Computed values

## Mg4TeSe3 in #160, neutral Se vacancy (V_Se), Se-rich
r²SCAN+rVV10 results
ΔEf: 4.59 eV

## BiNiO(AsO4) in #14, neutral Ni vacancy (V_Ni), Ni-rich
r²SCAN+U results
ΔEf: 5.27 eV

## BiCuTe2 in P3m1, neutral Te vacancy, Te-rich
r²SCAN+rVV10 results
ΔEf: 1.91 eV

## ScTi2N2 in #12, neutral N vacancy (V_N), N-rich
r²SCAN results
ΔEf: 4.37 eV

## ErPtSi in #62, neutral Pt vacancy (V_Pt), Pt-rich
r²SCAN results
ΔEf: 3.43 eV

## Nd4Cu2O7 in #12, neutral O vacancy (V_O), O-rich
r²SCAN results
ΔEf: 4.75 eV

## Ag3SbO4 in #91, neutral O vacancy (V_O), O-rich
HSE results
ΔEf: 1.90 eV

## Pt2SnSb2Te in #4, neutral Sb vacancy (V_Sb), Sb-rich
r²SCAN results
ΔEf: 1.79 eV